AlMg₃Zn₈ [R3m] by hybrid DFT (HSE06) (remark: doubtful) → density of states within about 0.4 eV of the Fermi level 0.222 states/eV per atom
K3BAs2 [C2/c] by DFT (r2SCAN) → volume 31.1 Å³ per atom
Sb₃Sc₄Se [Pmm2] by SOGGA → density of states within about 0.4 eV of the Fermi level 0.407 states/eV per atom
Pt₅S₈Se₂ [P3̄m1], Br_Se, sublattice concentration 1/6 by r2SCAN+D3(BJ) → lattice constant a 3.577 Å, lattice constant c 26.08 Å, mean distance from the doped site to its 3 nearest neighbours 2.669 Å, change in volume per atom 1.145 %
Fr4ClBr3 [Pm-3m], neutral Br vacancy, 32-atom cell, from the pure elements by DFT (r2SCAN) → formation energy 4.25 eV
Fr6H2BrF3 [Cm] by DFT (r2SCAN) (remark: doubtful: the cell and its end members may not have kept one structure) → energy of mixing from Fr3HF2 and Fr3HBr2 in the P-3m1 structure 29.87 meV/atom
(0 1 0)-oriented Hg₃STe₂ surface [Imm2], slab thickness = 20.1 Å by HSEsol → theoretical smallest direct gap 0.427 eV
(0 0 1)-oriented Ga₂InPd₈ surface [Immm], slab thickness = 18.2 Å by r2SCAN+SOC → work function 4.84 eV